First-principles data

Compound & Space group & Functional & Valence-band separation E$_{v1}$ − E$_{v2}$ [eV] \\
\hline
monoclinic C$_{2}$H$_{12}$F$_{5}$N$_{6}$Sb & C2/m & r2SCAN+rVV10 & 0.09 \\
MgNbIrZn & F-43m & r²SCAN & 0.00 \\
monoclinic Cd$_{3}$Te$_{2}$O$_{6}$Br$_{2}$ & C2/m & r2SCAN+rVV10 & 0.24 \\
rhombohedral SnSc$_{3}$S$_{6}$ & R$\bar{3}$ & r²SCAN & 1.36 \\
C4H6Cl4Cu4N4 & P21/c & r2SCAN+rVV10 & 0.00 \\
Tl3HgCd2F9 & P-3m1 & r²SCAN & 0.00 \\
monoclinic C$_{13}$H$_{16}$O & Cc & r2SCAN+rVV10 & 0.00 \\
cubic RhAgK$_{2}$F$_{6}$ & Fm$\bar{3}$m & r²SCAN & 0.00 \\
RbLiHgBr4 & P21/m & r2SCAN+rVV10 & 0.00 \\
NaTl3W2O8 & P-3m1 & r²SCAN & 0.82 \\
monoclinic HgAg$_{2}$K$_{2}$Cl$_{6}$ & C2/m & r2SCAN+rVV10 & 0.00 \\
triclinic CaBi$_{6}$O$_{20}$P$_{4}$ & P$\bar{1}$ & r²SCAN & 0.01 \\
C8H16 & P21/c & r2SCAN+rVV10 & 0.00 \\
tetragonal RaSeS$_{2}$ & P$\bar{4}$2$_{1}$m & r2SCAN+rVV10 & 0.00 \\
monoclinic Ca$_{4}$Te$_{3}$I$_{2}$ & C2/m & r2SCAN+rVV10 & 0.00 \\
trigonal CaSrPCl & P3m1 & r2SCAN+rVV10 & 0.00 \\
rhombohedral PbBaNa$_{2}$Cl$_{6}$ & R3 & r2SCAN+rVV10 & 0.56 \\
rhombohedral MgAg$_{2}$Cs$_{2}$Br$_{6}$ & R$\bar{3}$m & r2SCAN+rVV10 & 0.00 \\
trigonal ScY$_{3}$C$_{2}$S$_{2}$ & P3m1 & r²SCAN & 0.00 \\
trigonal BiCl$_{3}$ & P$\bar{3}$1m & r2SCAN+rVV10 & 0.05 \\
trigonal CdHg$_{2}$Cs$_{3}$Cl$_{9}$ & P$\bar{3}$m1 & r2SCAN+rVV10 & 0.00 \\
monoclinic CeLi$_{2}$Rb$_{2}$Te$_{4}$ & C2/m & r2SCAN+rVV10 & 0.00 \\
trigonal AlHgIO$_{6}$ & P$\bar{3}$1c & r²SCAN & 0.00 \\
monoclinic C$_{16}$H$_{17}$NO & P2$_{1}$ & r2SCAN+rVV10 & 0.14 \\